A neutral rhodium interstitial (Rh_i) in trigonal CsRhSe2 in P-3m1, trigonal (36-atom supercell, elemental reference states) was studied in HSE06 (remark: doubtful: it includes the strain energy of another functional's geometry), where its formation energy equals 2.34 eV.
A neutral missing tungsten atom (v_W) (next to 6 Se) in hexagonal TaW3Se6Te2 in P-6m2, hexagonal (36-atom supercell, elemental reference states) was studied in LDA (remark: doubtful: it includes the strain energy of another functional's geometry), where its formation energy equals 4.63 eV.
A neutral O interstitial in MgLa2Pd2 in P4/mbm (30-atom cell, from the pure elements) was studied in HSE06 (remark: doubtful: it includes the strain energy of another functional's geometry), where its formation energy equals -4.70 eV.
Within BEEF-vdW, a neutral oxygen interstitial (O_i) in rhombohedral Sc4CoPd2Zn in R-3m, rhombohedral (32-atom supercell, elemental reference states) (remark: doubtful: it includes the strain energy of another functional's geometry) is found to have a formation energy of -3.28 eV.
Neutral boron on the antimony site (B_Sb) in rhombohedral B4PAs2Sb in R3m, rhombohedral (32-atom supercell, elemental reference states) was studied in PBEsol, where its formation energy equals 0.79 eV.
Within r2SCAN, neutral carbon on the nitrogen site (C_N) in a sheet of NiCuC4N4 (20-atom supercell, elemental reference states) (remark: doubtful: it includes the strain energy of another functional's geometry) is found to have a formation energy of 4.02 eV.
Within r2SCAN+D3(BJ)-ATM+SOC, a neutral Zn vacancy in CaLa2Zn in P4mm (32-atom cell, from the pure elements) (remark: doubtful: it includes the strain energy of another functional's geometry) is found to have a formation energy of 0.90 eV.
A neutral missing magnesium atom (v_Mg) (site 1 of 2) in rhombohedral Mg2Cd4ZnSe7 in R3m, rhombohedral (42-atom supercell, elemental reference states) was studied in PBEsol (remark: doubtful), where its formation energy equals 4.88 eV.
A neutral missing silicon atom (v_Si) (next to 2 Ir and 6 Ru) in orthorhombic Ru7IrSi8 in Fmmm, orthorhombic (32-atom supercell, elemental reference states) was studied in HSE06 (remark: doubtful: it includes the strain energy of another functional's geometry), where its formation energy equals -0.02 eV.
Within r2SCAN, a neutral missing cadmium atom (v_Cd) in rhombohedral K4CdBr6 in R-3c, rhombohedral (44-atom supercell, elemental reference states) is found to have a formation energy of 5.35 eV.
A neutral V vacancy (site 1 of 2) in V3Mo5N8 in P2/m (32-atom cell, from the pure elements) was studied in HSE06 (remark: doubtful: it includes the strain energy of another functional's geometry), where its formation energy equals 1.21 eV.
Within r2SCAN, a neutral missing aluminum atom (v_Al) (site 2 of 2) in rhombohedral Zn3Al2Te6 in R3, rhombohedral (33-atom supercell, elemental reference states) is found to have a formation energy of 3.57 eV.
Within r2SCAN+rVV10, a neutral missing aluminum atom (v_Al) (site 1 of 3) in trigonal In2GaAl3As6 in P3m1, trigonal (36-atom supercell, elemental reference states) (remark: doubtful: it includes the strain energy of another functional's geometry) is found to have a formation energy of 3.52 eV.
A neutral hafnium interstitial (Hf_i) in monoclinic HfSnS4 in C2/m, monoclinic (36-atom supercell, elemental reference states) was studied in r2SCAN+D3(BJ), where its formation energy equals -3.31 eV.
A neutral La vacancy in LuLaO2 in R-3m (28-atom cell, from the pure elements) was studied in PBEsol, where its formation energy equals 1.31 eV.
Within r2SCAN, a neutral missing germanium atom (v_Ge) (3-fold site) in monoclinic Ni2Zr3Ge4 in C2/m, monoclinic (27-atom supercell, elemental reference states) is found to have a formation energy of 2.63 eV.
A neutral missing gold atom (v_Au) (site 2 of 4) in monoclinic Au8Cu4Bi in C2/m, monoclinic (26-atom supercell, elemental reference states) was studied in HSE06 (remark: doubtful: it includes the strain energy of another functional's geometry), where its formation energy equals 0.70 eV.
Within MACE-MPA-0 (machine-learned potential), a neutral Rh-on-Ti antisite in TiRhCo4 in F-43m (24-atom cell, from the pure elements) is found to have a formation energy of 1.64 eV.
A neutral hydrogen interstitial (H_i) in hexagonal ScNi6P4 in P-6m2, hexagonal (33-atom supercell, elemental reference states) was studied in SevenNet-l3i5 (machine-learned potential), where its formation energy equals 0.93 eV.
Neutral sulfur on the tin site (S_Sn) in orthorhombic Pb3SnSSe3 in Amm2, orthorhombic (32-atom supercell, elemental reference states) was studied in r2SCAN, where its formation energy equals 2.09 eV.
Within r2SCAN+D4, a neutral missing mercury atom (v_Hg) (site 2 of 2) in orthorhombic MgCd2Hg2S5 in Imm2, orthorhombic (30-atom supercell, elemental reference states) (remark: doubtful: it includes the strain energy of another functional's geometry) is found to have a formation energy of 3.24 eV.
Within r2SCAN+D3(BJ)-ATM, neutral niobium on the rhodium site (Nb_Rh) (site 1 of 4) in triclinic Nb3Rh7 in P-1, triclinic (30-atom cell, Nb-rich growth conditions) (remark: doubtful: it includes the strain energy of another functional's geometry) is found to have a formation energy of 0.29 eV.
Within PET-MAD-S 1.6 (machine-learned potential), a neutral Sr vacancy in Ba8Sr2Ca in P-1 (33-atom cell, from the pure elements) is found to have a formation energy of 0.90 eV.
A neutral missing rhodium atom (v_Rh) (5-fold site) in tetragonal Sr2Rh3PdGe4 in P-4m2, tetragonal (30-atom supercell, elemental reference states) was studied in PBEsol, where its formation energy equals 1.41 eV.
Within HSE06, a neutral missing gallium atom (v_Ga) (site 1 of 3) in monoclinic Cu4Ga3AlO8 in P2/m, monoclinic (32-atom supercell, elemental reference states) (remark: doubtful: it includes the strain energy of another functional's geometry) is found to have a formation energy of 8.34 eV.
A neutral missing nitrogen atom (v_N) (site 3 of 4) in rhombohedral Hf3ZrN4 in R3m, rhombohedral (32-atom supercell, elemental reference states) was studied in PBEsol, where its formation energy equals 3.94 eV.
Within vdW-DF2, a neutral missing francium atom (v_Fr) (8-fold site) in orthorhombic Fr2AsP2 in Fmmm, orthorhombic (30-atom supercell, elemental reference states) (remark: doubtful: it includes the strain energy of another functional's geometry) is found to have a formation energy of 1.46 eV.
Within PBEsol, a neutral missing gallium atom (v_Ga) (next to 1 Ga, 2 S and 1 Te) in a sheet of Ga2TeS (32-atom supercell, elemental reference states) (remark: doubtful) is found to have a formation energy of 1.86 eV.
A neutral cesium interstitial (Cs_i) in monoclinic Cs2Hg3Se4 in C2/m, monoclinic (36-atom supercell, elemental reference states) was studied in PBEsol, where its formation energy equals 0.11 eV.
A neutral missing rhodium atom (v_Rh) (next to 2 Co and 10 Rh) in trigonal Rh7Co2 in P-31m, trigonal (27-atom cell, Rh-rich growth conditions) was studied in r2SCAN (remark: not the ground state), where its formation energy equals 1.90 eV.
A neutral Ir-on-Zn antisite in Ir7Zn in Fm-3m (32-atom cell, Ir-rich) was studied in r2SCAN (remark: doubtful), where its formation energy equals 0.22 eV.
A neutral Se vacancy (site 1 of 6) in PdZrMoSe6 in Cm (27-atom cell, from the pure elements) was studied in optB88-vdW (remark: doubtful: it includes the strain energy of another functional's geometry), where its formation energy equals 1.45 eV.